Simulation summary

Within PBEsol, a single adatom of W on Cu(100) with one quarter of its top-layer sites taken by Mn (remark: the same calculation in r2SCAN+rVV10 missed its lab check on metal adatoms; probably depends on the cell's size; the program warned about an electronic state; functionals disagree on its spin; the added element's arrangement is assumed; one such structure, met by chance) is found to have a free-atom-referenced adsorption energy once the atom has entered or restructured the surface of -5.740 eV.